With r2SCAN meta-GGA, we obtain for Ga₂P₂Yb (P3̄m1) a wavenumber of the lowest-lying optical phonon at the Brillouin zone centre (negative if imaginary) of 87.09 1/cm. With PET-OMAD-S (machine-learned potential), we obtain for C₅HfNb₂Si₂ (R3m) a wavenumber of the lowest-lying optical phonon at the Brillouin zone centre (negative if imaginary) of 47.66 1/cm. With DFT (PBEsol), we obtain for CdCl₆Sn (R3̄) a wavenumber of the lowest-lying optical phonon at the Brillouin zone centre (negative if imaginary) of 62.25 1/cm. With GFN1-xTB (tight binding), we obtain for C₂HfN₂Ti₃ (Pmmm) a wavenumber of the lowest-lying optical phonon at the Brillouin zone centre (negative if imaginary) of 122.4 1/cm.